First-principles data

Mn–Kr pair (neutral atoms, isolated), lowest electronic state found, spin-unrestricted by scalar-relativistic r2SCAN → ⟨S²⟩ at 0.6 Å 0.76, ⟨S²⟩ at 0.7 Å 0.76, ⟨S²⟩ at 0.8 Å 0.76, ⟨S²⟩ at 0.9 Å 0.76, ⟨S²⟩ at 1 Å 3.76, ⟨S²⟩ at 1.1 Å 3.76
clean c-TaN(100) substrate, distorted, after CF4 adsorption, coverage 0.65 per nm², reacted: split into CF2 (on Ta) and 2 × F (on Ta), 2 C-F bonds opened by r2SCAN+rVV10 (remark: this method missed its lab check; the thin slab distorts; the surface is metastable, as it has a lower form; other products may be lower) → adsorption energy of the reacted state relative to the gas-phase molecule (negative if exothermic) -4.44 eV
single Nb-for-Si substitution 2.5 Å under the mixed Ni–Si termination of NiSi(111), axes b < a < c by RPBE on rescaled rev-vdW-DF2 geometries (remark: the same calculation in rev-vdW-DF2 missed its lab check on pure metals; a whole plane shifted sideways, so it may depend on the slab's size) → E_sub (Nb replacing Si, solid Nb and Si as references) 1.01 eV, impurity segregation energy, E(this site) − E(same site type 4.9 Å deep) -0.54 eV
gas-phase reaction TiCp(NMe2)3 + H2 → TiCpH(NMe2)2 + HNMe2 by r2SCAN-D4//PBE0-D3(BJ) (remark: not checked against measurements) → ΔH‡ (298 K), one step, relative to separated reactants 110.9 kJ mol⁻¹
zinc-blende indium monophosphide, Ar_i defect by DD-RSH-CAM → closest argon–indium distance, charge state 0 2.73 Å
Sn-doped polar orthorhombic HfO2 (Pca2₁) with Sn on 3.12% of cation sites, stress-free, one quasi-random Hf31SnO64 cell, uniform polarization reversal with the polar and spacer layers swapping roles by DFT-r2SCAN (remark: the same calculation in r2SCAN+rVV10 missed its lab check; real films switch at far lower fields) → intrinsic switching field from the maximum slope of the energy path, forward 18.7 MV/cm, backward-switching intrinsic Ec, from the steepest gradient of the energy–polarization path 18.8 MV/cm
cobalt monoaluminide (No. 221), B_i defect, most stable site, B next to 2 Co and 4 Al, B taken from α-rhombohedral B by DFT-r2SCAN (remark: not checked against measurements; run without spin, though r2SCAN would give the crystal moments) → solution energy without ZPE correction 3.45 eV
clean TiC(100), H2 adsorbed, 1.21 nm² cell, gas at 10 Pa by transition-state theory on r2SCAN+rVV10 (remark: not checked against measurements) → log10 of the equilibrium fractional coverage by the intact molecule at 250 °C, ignoring reactions -8.3
gas-phase dissociation SH(NEtMe) → SH + NEtMe by r2SCAN-D4//ωB97X-D3(BJ) (remark: not checked against measurements) → BDE(0 K) 2.25 eV
LaNi2In (Pmma), r2SCAN structure, axes b < a < c by HSE06 + Boltzmann transport with a constant mean free path (remark: the same calculation in r2SCAN missed its lab check) → apparent carrier conc. n_Hall at 295 K (from magnitude of avg. RH) 4.09 ×10²² cm⁻³, μH/λ at 295 K (mean free path λ in nm) 0.854 cm²/Vs
dimolybdenum nitride (No. 141), Al_Mo defect, rich limits set by the pure elements or spontaneous vacancies, ignoring other compounds by DFT-r2SCAN (remark: not checked against measurements; the host's order may not be its lowest; the perfect host can distort, which makes this less sure; may not be converged with the cell's size) → heat of solution of bulk aluminum at the Mo-rich limit -0.95 eV, heat of solution of bulk aluminum at the N-rich limit -0.97 eV
tantalum(IV) carbide (No. 225), randomly distributed substitutional F on C sites, 2.9 per 100 lattice sites, or 6% of the C sites by r2SCAN on PBEsol geometries → estimated relative weight of Ta states in the Fermi-level PDOS 86 %, estimated relative weight of C states in the Fermi-level PDOS 13 %, estimated relative weight of F states in the Fermi-level PDOS 1 %
H diffusion along the Σ3(112)[1-10] symmetric tilt GB in fcc Rh by DFT-PBEsol (remark: the same calculation in r2SCAN missed its lab check) → interstitial H migration energy along [1-10] 0.03 eV, interstitial H migration energy along [11-1] 0.74 eV
Zn2SiO4 (amorphous), reaction Si-O + H2O → Si-OH + H-O of one molecule with one Si-O bond, at one 1.62 Å bond picked for a low transition state, with the attacked Si bonded to 4 O, and the leaving O to 1 Si and 2 Zn at angles of 95° and 142° to the bond by transition-state theory on r2SCAN+rVV10 (remark: not checked against measurements; a learned potential made the glass; other bonds change too; may be several orders of magnitude too high; the search is unsure in glasses with a metal; rough, as the saddle's unstable mode wasn't resolved; the attacked bond doesn't fully break; includes a lasting rearrangement of the glass; no tunnelling or back reaction) → log10 of the number of reactions per bond per second at 25 °C when equilibrated with the gas at 1 bar 2.0
dissociation of an isolated ZrCl2(NH2)2 molecule into ZrCl(NH2)2 and Cl⁻ upon capture of a free electron by CCSD(T)//ωB97X-D3(BJ) (remark: not checked against measurements) → thermochemical threshold Eth(0 K) 1.56 eV
dissociation of an isolated PO2 molecule into PO and O⁻ upon capture of a free electron by B2GP-PLYP-D3(BJ)//ωB97X-D3(BJ) (remark: not checked against measurements) → thermochemical threshold Eth(0 K) 3.73 eV
clean (110) surface of tungsten, reaction nPrCOOH → C4H7O2* + H* (by C-H scission; nPrCOOH = butanoic acid), 1.13 nm² cell by r2SCAN+rVV10 (remark: not checked against measurements) → reaction energy to the adsorbed products relative to the separated reactants (annealed surface) -2.42 eV
amorphous oxide with a metal composition of In:Ga:Zn = 1:3:2, H atom (neighbours Zn at 1.64 Å (which has 3 O), Ga at 1.80 Å (4 O); nearest O at 2.51 and 2.56 Å) at an O vacancy holding one H (charge 0; as H on metal; the missing O was bonded to 1 In, 1 Ga and 2 Zn; nearest metals Ga at 1.6 Å, Zn at 1.9 Å, In at 2.6 Å, Zn at 2.6 Å and Zn at 3.6 Å) by LAK on r2SCAN geometries (remark: not checked against measurements; a learned potential made the glass; it may ionize in a larger cell; this form is never the stable one in HSE06) → isotropic part of the ¹H hyperfine tensor 6.5 MHz, smallest-magnitude principal value of the ¹H hyperfine tensor 5.2 MHz, intermediate-magnitude principal value of the ¹H hyperfine tensor 5.9 MHz, principal ¹H hyperfine coupling constant of greatest magnitude 8.5 MHz
H-passivated Si0.5Ge0.5(100)-2×1 (one H on every dimer atom) after an uptake of 3.3 HCl/nm², recoil ejection of GeH2 from the surface, kick along the outward normal to the group GeH2 as a whole, which has 2 Ge-Ge bonds to the surface and whose Ge lies 3.37 Å below the highest atom, 1.22 nm² cell at 0 K, one trajectory after a recoil of 5.147 eV by r2SCAN molecular dynamics → GeH2 kinetic energy perpendicular to the surface at 16.19 fs 4.16 eV, GeH2 kinetic energy perpendicular to the surface at 31.59 fs 2.70 eV, GeH2 kinetic energy perpendicular to the surface at 53.43 fs 1.24 eV, GeH2 kinetic energy perpendicular to the surface at 92.95 fs 0.34 eV, GeH2 kinetic energy perpendicular to the surface at 147.29 fs 0.39 eV, GeH2 kinetic energy perpendicular to the surface at 197.07 fs 0.35 eV
bare α-Al2O3(0001), Cl atom (bonded to Al of the surface) of reacted SiH3Cl (split into SiH3 (on O) and Cl (on Al)), coverage 0.73 per nm² by r2SCAN ΔSCF on r2SCAN+rVV10 geometries (remark: not checked against measurements; other products may be lower) → EB(Cl 2p3/2) − EB(Cl 2p3/2, Cl bonded to Si in SiH3Cl gas) -3.38 eV, initial-state term of ΔEB(Cl 2p3/2) relative to Cl attached to Si in SiH3Cl gas -2.39 eV, final-state contribution to the Cl 2p3/2 core-level shift relative to Cl bonded to Si in gas-phase SiH3Cl -0.99 eV
O⁻ + TeOCl2⁺ ion-pair channel of gas-phase TeO2Cl2 under electron impact by PBE0-D3(BJ)//ωB97X-D3(BJ) (remark: not checked against measurements) → thermochemical threshold Eth(0 K) 10.70 eV
gas-phase reaction [GaHMe2]2 → 2 GaHMe2 by a collision-limit estimate on ωB97M-V//PBE0-D3(BJ) (remark: not checked against measurements) → log10 of the upper limit to the high-pressure-limit rate constant (s⁻¹) at 200 °C 9.0, log10 of the upper limit to the high-pressure-limit rate constant (s⁻¹) at 300 °C 10.8, log10 of the upper limit to the high-pressure-limit rate constant (s⁻¹) at 400 °C 12.0
an O vacancy holding one H in amorphous In-Ga oxide (In:Ga = 3:1), charge +1, with H bonded to Ga at 1.57 Å, and 2.71 Å from the nearest O by DFT-r2SCAN (remark: a learned potential made the glass; this method's wavenumbers just missed their lab check) → frequency of the highest harmonic H mode 1844 1/cm, net charge on H by Bader partitioning -0.42 e
Hf2PdSb3 (No. 115), r2SCAN structure by DFT-r2SCAN → ⟨vF⟩ 6.35 ×10⁵ m/s
gaseous InF(NH2)⁺, singlet, cation of: amidofluoroindium by ωB97X-D3(BJ) → vibrational zero-point energy 0.738 eV, lowest harmonic vibrational frequency 147 1/cm, highest harmonic vibrational frequency 3617 1/cm
diamond cubic Si (Fd-3m), interstitial Co, charge +1, spin 1, about Td symmetry, nucleus: Co with 10 Si at 2.42 to 2.74 Å, part of the defect and with the most spin by r2SCAN on HSE06 geometries → net spin within the atom's Voronoi cell 1.637 electrons
F interstitial solute at the Sigma 5 (310) symmetric tilt grain boundary with tilt axis [001] in CsCl-type RhAl, most stable interstitial site, one solute atom per 0.84 nm² by DFT-r2SCAN (remark: not checked against measurements) → solute segregation energy from a bulk interstitial position in RhAl (negative for binding) -3.21 eV
gaseous Se(SH)2, name: bis(sulfanyl)selenium by binary-encounter-Bethe (BEB) theory on Hartree-Fock orbitals with an ωB97M-V threshold (remark: not checked against measurements) → electron collisional ionisation rate coefficient in a Maxwellian plasma with kT_e = 2 eV 5.2e-16 m³/s, electron collisional ionisation rate coefficient in a Maxwellian plasma with kT_e = 3 eV 3.8e-15 m³/s, electron collisional ionisation rate coefficient in a Maxwellian plasma with kT_e = 5 eV 2.2e-14 m³/s, electron collisional ionisation rate coefficient in a Maxwellian plasma with kT_e = 10 eV 1e-13 m³/s
CH3O adsorbed on Al-terminated Al3Ta(110) by r2SCAN+rVV10//rev-vdW-DF2 (remark: the same calculation in rev-vdW-DF2 missed its lab check) → formation energy E_f with respect to gaseous CH4, H2O and H2 -0.38 eV
clean (111) surface of copper, reaction Ru(tmm)(CO)3 → Ru(tmm)(CO)2* + CO* (Ru(tmm)(CO)3 = tricarbonyl(trimethylenemethane)ruthenium) at a full inhibitor layer of butanethiol (bound by BuSH → C4H9S* + ½ H2; 6.1 per nm²), 1.48 nm² cell, gas at 10 Pa by transition-state theory on optB88-vdW//r2SCAN+rVV10 (remark: not checked against measurements; a structure isn't fully relaxed; a surface atom is drawn up, over an unknown barrier; from a constrained structure, not a true saddle; the inhibitors move aside, over an unknown barrier; with estimated vibrations) → Arrhenius activation energy of the reaction from the adsorbed state at 250 °C 3.76 eV, log k (base 10, k in s⁻¹) for the surface reaction from the adsorbed state at 250 °C -23.2, base-10 logarithm of the reactive sticking coefficient, 250 °C -37.6
clean MgO(100) surface, etch step Br2(g) → Br (on 1 Mg) + Br (on 1 O) (Br2 breaking its Br-Br bond), 1.41 nm² cell by r2SCAN+rVV10 → ΔZPE‡ (relative to the adsorbed state) -0.01 eV, zero-point energy difference, transition state minus isolated reactants 0.00 eV, ZPE correction to E_ads (before reaction) 0.01 eV
gas-phase ion-pair formation e⁻ + GaH3(NHMe2) → GaH2(NHMe2)⁺ + H⁻ + e⁻ by PBE0-D3(BJ)//ωB97X-D3(BJ) (remark: not checked against measurements) → thermochemical threshold Eth(0 K) 8.23 eV